Computed values

r²SCAN gives Mn3Fe (space group Immm, orthorhombic) a Mn 3d contribution to N(EF) in states per eV per Mn atom of 0.52 and a Fe 3d contribution to N(EF) in states per eV per Fe atom of 0.99. r²SCAN predicts that Ce2Pd2Cd (space group P4/mbm) has a Ce 5d contribution to N(EF) in states per eV per Ce atom of 0.88, a Ce 4f contribution to N(EF) in states per eV per Ce atom of 0.74, a Pd 4d contribution to N(EF) in states per eV per Pd atom of 0.094 and a Cd 4d contribution to N(EF) in states per eV per Cd atom of 0.008. r²SCAN predicts that Ti2Se3 (space group Cc, monoclinic) has a Ti 3d contribution to N(EF) in states per eV per Ti atom of 0.87 and a Se 4p contribution to N(EF) in states per eV per Se atom of 0.071. r²SCAN gives BaMg4Ag2Au (space group R-3m, rhombohedral) a Ba 5d contribution to N(EF) in states per eV per Ba atom of 1.26, an Ag 4d contribution to N(EF) in states per eV per Ag atom of 0.027 and an Au 5d contribution to N(EF) in states per eV per Au atom of 0.043. r²SCAN gives ScNiSn (space group Pnma, orthorhombic) a Sc 3d contribution to N(EF) in states per eV per Sc atom of 0.57, a Ni 3d contribution to N(EF) in states per eV per Ni atom of 0.38, a Sn 5s contribution to N(EF) in states per eV per Sn atom of 0.013 and a Sn 5p contribution to N(EF) in states per eV per Sn atom of 0.29. r²SCAN gives MnPd14Zn (space group Amm2, orthorhombic) a Mn 3d contribution to N(EF) in states per eV per Mn atom of 0.16, a Pd 4d contribution to N(EF) in states per eV per Pd atom of 1.10 and a Zn 3d contribution to N(EF) in states per eV per Zn atom of 0.007. r²SCAN gives CaFeTa2N4 (space group Cmcm, orthorhombic) a Ca 3d contribution to N(EF) in states per eV per Ca atom of 0.015, a Fe 3d contribution to N(EF) in states per eV per Fe atom of 0.23, a Ta 5d contribution to N(EF) in states per eV per Ta atom of 0.15 and a N 2p contribution to N(EF) in states per eV per N atom of 0.042. r²SCAN predicts that La2CrC2 (space group C2/m, monoclinic) has a La 5d contribution to N(EF) in states per eV per La atom of 0.42, a La 4f contribution to N(EF) in states per eV per La atom of 0.042, a Cr 3d contribution to N(EF) in states per eV per Cr atom of 0.55 and a C 2p contribution to N(EF) in states per eV per C atom of 0.086. r²SCAN gives Sr2Au7Ga2 (space group C2/m, monoclinic) a Sr 4d contribution to N(EF) in states per eV per Sr atom of 0.42, an Au 5d contribution to N(EF) in states per eV per Au atom of 0.090, a Ga 4s contribution to N(EF) in states per eV per Ga atom of 0.086 and a Ga 4p contribution to N(EF) in states per eV per Ga atom of 0.69. r²SCAN predicts that MgAgZn4 (space group F-43m, cubic) has an Ag 4d contribution to N(EF) in states per eV per Ag atom of 0.055 and a Zn 3d contribution to N(EF) in states per eV per Zn atom of 0.006. r²SCAN gives SrPd2Al3 (space group P6/mmm, hexagonal) a Sr 4d contribution to N(EF) in states per eV per Sr atom of 0.52, a Pd 4d contribution to N(EF) in states per eV per Pd atom of 0.17 and an Al 3p contribution to N(EF) in states per eV per Al atom of 0.42. r²SCAN predicts that V4AuGeN2 (space group P-6m2, hexagonal) has a V 3d contribution to N(EF) in states per eV per V atom of 0.76, an Au 5d contribution to N(EF) in states per eV per Au atom of 0.10, a Ge 4s contribution to N(EF) in states per eV per Ge atom of 0.014, a Ge 4p contribution to N(EF) in states per eV per Ge atom of 0.17 and a N 2p contribution to N(EF) in states per eV per N atom of 0.082. r²SCAN gives ThAg2 (space group P6/mmm, hexagonal) a Th 6d contribution to N(EF) in states per eV per Th atom of 0.80, a Th 5f contribution to N(EF) in states per eV per Th atom of 0.23 and an Ag 4d contribution to N(EF) in states per eV per Ag atom of 0.032. r2SCAN+rVV10 gives Y4GaGeTe2 (space group P2/m) an Y 4d contribution to N(EF) in states per eV per Y atom of 0.57, a Ga 4s contribution to N(EF) in states per eV per Ga atom of 0.002, a Ga 4p contribution to N(EF) in states per eV per Ga atom of 1.08, a Ge 4s contribution to N(EF) in states per eV per Ge atom of 0.002, a Ge 4p contribution to N(EF) in states per eV per Ge atom of 0.47 and a Te 5s contribution to N(EF) in states per eV per Te atom of 0.005. r²SCAN predicts that Y6RhS4 (space group Cmcm, orthorhombic) has an Y 4d contribution to N(EF) in states per eV per Y atom of 0.59, a Rh 4d contribution to N(EF) in states per eV per Rh atom of 0.32 and a S 3p contribution to N(EF) in states per eV per S atom of 0.065. r²SCAN gives TiAgZn2 (space group Fm-3m, cubic) a Ti 3d contribution to N(EF) in states per eV per Ti atom of 1.16, an Ag 4d contribution to N(EF) in states per eV per Ag atom of 0.046 and a Zn 3d contribution to N(EF) in states per eV per Zn atom of 0.013.